Calculated properties

GaPBr in R-3m was studied in r2SCAN+rVV10, where its shortest P–P distance equals 2.20 Å and its closest Ga–Br contact distance equals 2.27 Å.